formula  symmetry  case  functional  remark  substitution energy [eV]
Al2Pt3Mg3  P63/mcm  Pb_{Mg}, 1 out of 12  PET-OMat-S (machine-learned potential)  -  1.19
Al5CuNi3Co  P4mm  Au_{Ni} (site 1 of 3), 1 out of 12  PBEsol  -  0.92
ZnTi2N  P63/mmc  vanadium-for-titanium substitution, 1 out of 16  BEEF-vdW  doubtful: it includes the strain energy of another functional's geometry  0.76
Al3Ga2Ba3  P63/mmc  K_{Ba} (14-fold site), 1 out of 12  PBEsol  -  1.33
6R-tantalum disulfide  -  Hf_{Ta} (site 1 of 2), 1 out of 8  r2SCAN  doubtful: it includes the strain energy of another functional's geometry  -1.50
LaCoC2  Amm2  Rh substituting for Co, 1 in 8  HSE06  -  -1.01
BiNbTi6  Amm2  Sb_{Bi}, 1 out of 4  PET-OMat-S (machine-learned potential)  -  -0.93
GeBiTe3  P-31m  Pb_{Bi}, 1 out of 6  rSCAN  doubtful: it includes the strain energy of another functional's geometry  0.01
2H-tungsten ditelluride  -  Cl_{Te}, 1 out of 16  rVV10  -  -0.30
AlInSc2N4  Cmmm  Mg_{Al}, 1 out of 6  HSE06  -  1.98
AlIn3N3As  P3m1  Sn_{As}, 1 out of 4  MS1  doubtful: it includes the strain energy of another functional's geometry  2.11
FeBe4Si  F-43m  Ru_{Fe}, 1 out of 8  PET-OMat-S (machine-learned potential)  -  -0.63
chalcopyrite CuBSe2  I-42d  P substituting for Cu, 1 in 8  HSE06  doubtful: it includes the strain energy of another functional's geometry  3.58
W3TaS7Te  P1  Br_{S} (site 3 of 7), 1 out of 14  HSE06+D3(BJ)  -  0.19
A15 Nb3Ge  Pm-3n  Ta substituting for Ge, 1 in 8  PBEsol  -  0.63
Cd4Pt2Sr  P42/mnm  Ir_{Pt}, 1 out of 8  HSE06  -  1.55